{"compound": "orthorhombic Sr6SiGeO2", "space_group": "Pmn21", "method": "r2SCAN meta-GGA", "m_e* [m₀]": 0.19}
{"compound": "hexagonal Tl3OAt", "space_group": "P63/mmc", "method": "DFT (PBEsol)", "m_e* [m₀]": 0.18}
{"compound": "monoclinic strontium monofluorophosphate (SrPO3F)", "space_group": "P21/c", "method": "r2SCAN+D3(BJ)-ATM", "m_e* [m₀]": 0.49}
{"compound": "orthorhombic GaIn3Sr2S8", "space_group": "P222", "method": "r2SCAN meta-GGA", "remark": "doubtful", "m_e* [m₀]": 0.42}
{"compound": "monoclinic In3BNP3", "space_group": "Cm", "method": "DFT (PBEsol)", "remark": "doubtful: the gap is so narrow that the bands may be inverted", "m_e* [m₀]": 0.15}
{"compound": "monoclinic Zn2HgMgTe3Se", "space_group": "Cm", "method": "DFT (PBEsol)", "m_e* [m₀]": 0.08}
{"compound": "monoclinic Cd2Pb2SnS5", "space_group": "Cm", "method": "DFT (PBEsol)", "remark": "doubtful: the gap is so narrow that the bands may be inverted", "m_e* [m₀]": 0.27}
{"compound": "Ca2MnBr6", "space_group": "C2/m", "method": "rVV10", "remark": "doubtful", "m_e* [m₀]": 2.07}
{"compound": "monoclinic BiScBa2O2Te3", "space_group": "Cm", "method": "vdW-DF2", "m_e* [m₀]": 0.89}
{"compound": "tetragonal SrRbSb", "space_group": "P4/nmm", "method": "r2SCAN meta-GGA", "m_e* [m₀]": 0.25}
{"compound": "orthorhombic AlNaPH", "space_group": "Cmc21", "method": "r2SCAN meta-GGA", "remark": "doubtful", "m_e* [m₀]": 0.41}
{"compound": "rhombohedral ZrTeHI", "space_group": "R3m", "method": "DFT-LDA", "m_e* [m₀]": 0.61}
{"compound": "Te4As3PS2", "space_group": "Cm", "method": "rVV10", "m_e* [m₀]": 0.11}
{"compound": "orthorhombic Sr2ZnAsBi", "space_group": "Cmc21", "method": "r2SCAN meta-GGA", "m_e* [m₀]": 0.54}
{"compound": "monoclinic GaCaI3", "space_group": "C2/m", "method": "DFT-LDA", "remark": "doubtful", "m_e* [m₀]": 0.44}
{"compound": "monoclinic Lu4ScLa3S12", "space_group": "Pm", "method": "DFT (PBEsol)", "m_e* [m₀]": 2.23}
{"compound": "orthorhombic PdSr2O4", "space_group": "Pbam", "method": "r2SCAN+D3(BJ)-ATM", "m_e* [m₀]": 1.63}
{"compound": "MgGeF4", "space_group": "P1", "system": "sheet, 2 layers", "method": "DFT-LDA", "m_e* [m₀]": 1.64}
{"compound": "orthorhombic Rb5ClI4", "space_group": "Immm", "method": "DFT (PBEsol)", "m_e* [m₀]": 0.34}
{"compound": "rhombohedral InSbO3", "space_group": "R-3", "system": "two-dimensional (2D) nanosheet, 2 ML", "method": "r2SCAN+D3(BJ)", "m_e* [m₀]": 1.27}
{"compound": "rhombohedral Cd2CaTeO6", "space_group": "R3", "method": "r2SCAN meta-GGA", "m_e* [m₀]": 0.31}
{"compound": "triclinic Os4Sb4TeS3", "space_group": "P1", "method": "MS-PBEl", "remark": "doubtful", "m_e* [m₀]": 0.75}
{"compound": "orthorhombic Al2GaPSb2", "space_group": "Imm2", "method": "optB86b-vdW", "m_e* [m₀]": 0.18}
{"compound": "orthorhombic Zn3MgCsAs3", "space_group": "Pmm2", "method": "HSE06 hybrid DFT", "m_e* [m₀]": 0.22}